DFT results

K₂GeBr₆ (space group I4/m) / r2SCAN+rVV10 / E_form -1.22 eV/atom
LiTaO2F2 (space group I-4m2) / r2SCAN+rVV10 / E_form -3.23 eV/atom
BaRhIrP₂ (space group I-4m2) / DFT-r2SCAN / E_form -1.05 eV/atom
KCu₃S₂ (space group P-3m1) / DFT-HSE06 / E_form -0.65 eV/atom
Pd₄In₃Ga (space group Im-3m) / DFT-PBEsol / E_form -0.52 eV/atom
Ti₂PoO₆ (space group P-31m) / DFT-r2SCAN / E_form -2.58 eV/atom
SiAsH (space group P3m1) / r2SCAN+rVV10 / E_form -0.03 eV/atom
KLi3Se2 (space group Pmn21) / r2SCAN+rVV10 / E_form -1.31 eV/atom
Na₃AgBi₄ (space group P4/mmm) / r2SCAN+rVV10 / E_form -0.22 eV/atom
Ba₂O(CN₂) (space group R-3m) / HSE06+D3 / E_form -1.47 eV/atom
Na₂CrAs (space group Cmcm) / r2SCAN+rVV10 / E_form -0.26 eV/atom
Li₂SrSi (space group Pmmn) / DFT-r2SCAN / E_form -0.36 eV/atom